monoclinic ZrO2 (space group P2_1/c), substitutional Os impurity at the Zr site, charge 0, spin 1, about C1 symmetry, nucleus: O with 1 Os at 1.92 Å and 2 Zr at 2.08 to 2.22 Å, 1.92 Å from the atom with the most spin by r²SCAN on HSE06 geometries (remark: in a test radical the isotropic part was over 25% off the all-electron value) -> ¹⁷O A_iso -11.6 MHz, anisotropic ¹⁷O hyperfine coupling constant b (A∥ = a + 2b) 6.06 MHz
zircon (ZrSiO4), substitutional N impurity at the O site complexed with a substitutional P impurity at the Si site, charge -1, spin 1/2, about C1 symmetry, nucleus: O with 1 Si at 1.61 Å and 2 Zr at 2.19 to 2.20 Å, 2.2 Å from the atom with the most spin by DD-PBE0 on HSE06 geometries (remark: this charge is never the stable one) -> ¹⁷O A_iso 6.25 MHz, anisotropic ¹⁷O hyperfine coupling constant b (A∥ = a + 2b) -1.76 MHz, net unpaired spin inside the atomic Voronoi polyhedron 0.040 electrons
Si2N2O (space group Cmc21), Al on Si's site next to P on Si's site, charge -1, spin 1/2, about C1 symmetry, nucleus: O with 2 Si at 1.61 to 1.62 Å, 3.88 Å from the atom with the most spin by DD-PBE0 on HSE06 geometries (remark: this charge is never the stable one) -> ¹⁷O A_iso -7.66 MHz, anisotropic ¹⁷O hyperfine coupling constant b (A∥ = a + 2b) -0.71 MHz, nuclear quadrupole coupling constant of ¹⁷O -5.28 MHz, net unpaired spin inside the atomic Voronoi polyhedron 0.006 electrons
rutile TiO2 (space group P4_2/mnm), substitutional Ir impurity at the Ti site, charge +1, spin 1, about D2h symmetry, nucleus: O with 3 Ti at 1.94 to 1.98 Å, 4.57 Å from the atom with the most spin, mean of 8 alike by PBEsol on HSE06 geometries -> ¹⁷O A_iso -0.19 MHz, anisotropic ¹⁷O hyperfine coupling constant b (A∥ = a + 2b) -0.58 MHz, net unpaired spin inside the atomic Voronoi polyhedron 0.006 electrons
HfSiO4 (space group I41/amd), N on O's site next to P on Si's site, charge +1, spin 1/2, about Cs symmetry, nucleus: O with 1 P at 1.54 Å and 2 Hf at 2.21 to 2.36 Å, 2.66 Å from the atom with the most spin, mean of 2 alike by DD-PBE0 on HSE06 geometries -> ¹⁷O A_iso -2.99 MHz, anisotropic ¹⁷O hyperfine coupling constant b (A∥ = a + 2b) -5.24 MHz, nuclear quadrupole coupling constant of ¹⁷O -5.45 MHz, net unpaired spin inside the atomic Voronoi polyhedron 0.026 electrons
monoclinic HfO2 (space group P2_1/c), substitutional C impurity at the O site complexed with a substitutional W impurity at the Hf site, charge -1, spin 1/2, on the O site with 4 Hf at a mean 2.20 Å, about C1 symmetry, nucleus: O with 1 W at 2.00 Å and 2 Hf at 2.05 to 2.12 Å, 2.0 Å from the atom with the most spin by DD-PBE0 on HSE06 geometries -> ¹⁷O A_iso 3.28 MHz, anisotropic ¹⁷O hyperfine coupling constant b (A∥ = a + 2b) -6.02 MHz, nuclear quadrupole coupling constant of ¹⁷O -2.43 MHz, net unpaired spin inside the atomic Voronoi polyhedron 0.059 electrons
theta-Al2O3, interstitial H atom complexed with an interstitial H atom, charge +1, spin 1/2, about C1 symmetry, nucleus: O with 3 Al at 1.74 to 1.83 Å, 2.46 Å from the atom with the most spin by PBEsol on HSE06 geometries (remark: this charge is never the stable one) -> ¹⁷O A_iso -31.5 MHz, anisotropic ¹⁷O hyperfine coupling constant b (A∥ = a + 2b) -7.19 MHz, nuclear quadrupole coupling constant of ¹⁷O 3.31 MHz, net unpaired spin inside the atomic Voronoi polyhedron 0.044 electrons
Mg1 O1 (space group Fm-3m), substitutional Ga impurity at the Mg site complexed with a substitutional N impurity at the O site, charge -1, spin 1/2, about C4v symmetry, nucleus: O with 6 Mg at 2.08 to 2.14 Å, 4.91 Å from the atom with the most spin, mean of 4 alike by r²SCAN on HSE06 geometries (remark: this charge is never the stable one; in a test radical the isotropic part was over 25% off the all-electron value) -> ¹⁷O A_iso -6.96 MHz, anisotropic ¹⁷O hyperfine coupling constant b (A∥ = a + 2b) -0.26 MHz
alpha-quartz SiO2 (space group P3_221), substitutional C impurity at the O site complexed with a substitutional Zr impurity at the Si site, charge +1, spin 1/2, about C1 symmetry, nucleus: O with 1 Si at 1.61 Å and 1 Zr at 1.93 Å, 2.8 Å from the atom with the most spin by r²SCAN on HSE06 geometries (remark: a lower, rearranged state exists; in a test radical the isotropic part was over 25% off the all-electron value) -> ¹⁷O A_iso -11.6 MHz, anisotropic ¹⁷O hyperfine coupling constant b (A∥ = a + 2b) -5.37 MHz
wurtzite ZnO, substitutional Ag impurity at the Zn site complexed with an interstitial H atom, charge +1, spin 1/2, about Cs symmetry, nucleus: O with 3 Zn at 2.01 Å and 1 Ag at 2.17 Å, 2.17 Å from the atom with the most spin by HSE06 (remark: sensitive to the k-mesh) -> ¹⁷O A_iso -55.7 MHz, anisotropic ¹⁷O hyperfine coupling constant b (A∥ = a + 2b) -39.5 MHz, nuclear quadrupole coupling constant of ¹⁷O -4.77 MHz, EFG asymmetry parameter η 0.01, net unpaired spin inside the atomic Voronoi polyhedron 0.239 electrons, s contribution to the site's PAW-sphere spin magnetisation 0.008 electrons
β-Ga2O3, substitutional Fe impurity at the Ga site complexed with a substitutional Hf impurity at the Ga site, charge +1, spin 5/2, on the Ga site with 6 O at a mean 2.00 Å and the Ga site with 6 O at a mean 2.00 Å, about C1 symmetry, nucleus: O with 3 Ga at 1.87 to 2.10 Å and 1 Fe at 2.05 Å, 2.05 Å from the atom with the most spin by PBEsol on HSE06 geometries -> ¹⁷O A_iso -9.89 MHz, anisotropic ¹⁷O hyperfine coupling constant b (A∥ = a + 2b) -2.98 MHz, nuclear quadrupole coupling constant of ¹⁷O -2.54 MHz, net unpaired spin inside the atomic Voronoi polyhedron 0.107 electrons
Ga1 In1 O4 Zn1 (space group P2/m), substitutional Li impurity at the Zn site complexed with a substitutional Mg impurity at the Zn site, Ga and Zn ordered in rows, charge 0, spin 1/2, about C1 symmetry, nucleus: O with 2 Ga at 1.86 to 2.11 Å and 2 Zn at 2.03 to 2.04 Å, 2.65 Å from the atom with the most spin by DD-PBE0 on HSE06 geometries -> ¹⁷O A_iso -5.40 MHz, anisotropic ¹⁷O hyperfine coupling constant b (A∥ = a + 2b) -9.51 MHz, nuclear quadrupole coupling constant of ¹⁷O -2.71 MHz, net unpaired spin inside the atomic Voronoi polyhedron 0.050 electrons
HfZrO4 (space group Pc), Pt on Hf's site, polar orthorhombic phase, Hf and Zr in alternate (001) planes, charge +1, spin 1/2, about C1 symmetry, nucleus: O with 1 Pt at 2.03 Å, 2 Zr at 2.13 to 2.28 Å and 1 Hf at 2.47 Å, 3.16 Å from the atom with the most spin by r²SCAN on HSE06 geometries (remark: in a test radical the isotropic part was over 25% off the all-electron value) -> ¹⁷O A_iso -11.3 MHz, anisotropic ¹⁷O hyperfine coupling constant b (A∥ = a + 2b) -9.64 MHz
antiferrodistortive SrTiO3, substitutional Pd impurity at the Ti site, charge -2, spin 1, about Ci symmetry, nucleus: O with 1 Ti at 1.80 Å, 1 Pd at 2.12 Å and 4 Sr at 2.64 to 2.89 Å, 2.12 Å from the atom with the most spin, mean of 6 alike by DD-PBE0 on HSE06 geometries (remark: some of the distortion may be the host's own) -> ¹⁷O A_iso -42.8 MHz, anisotropic ¹⁷O hyperfine coupling constant b (A∥ = a + 2b) -6.68 MHz, nuclear quadrupole coupling constant of ¹⁷O -1.87 MHz, net unpaired spin inside the atomic Voronoi polyhedron 0.080 electrons
cubic Y2O3 (space group Ia-3), Al on Y's site next to a vacancy of O, charge +1, spin 1/2, on the Y site with 6 O at a mean 2.28 Å, about C1 symmetry, nucleus: O with 1 Al at 1.87 Å and 3 Y at 2.37 to 2.53 Å, 2.37 Å from the atom with the most spin by HSE06 -> ¹⁷O A_iso -14.7 MHz, anisotropic ¹⁷O hyperfine coupling constant b (A∥ = a + 2b) -2.20 MHz, nuclear quadrupole coupling constant of ¹⁷O -2.61 MHz, EFG asymmetry parameter η 0.16, net unpaired spin inside the atomic Voronoi polyhedron 0.040 electrons, s contribution to the site's PAW-sphere spin magnetisation 0.002 electrons
bixbyite In2O3 (space group Ia-3), Zn on In's site next to Zr on In's site, charge +1, spin 1/2, on the In site with 6 O at a mean 2.19 Å and the In site with 6 O at a mean 2.19 Å, about C1 symmetry, nucleus: O with 1 Zn at 2.05 Å and 3 In at 2.19 to 2.24 Å, 2.86 Å from the atom with the most spin by r²SCAN on HSE06 geometries (remark: in a test radical the isotropic part was over 25% off the all-electron value) -> ¹⁷O A_iso -6.54 MHz, anisotropic ¹⁷O hyperfine coupling constant b (A∥ = a + 2b) -9.52 MHz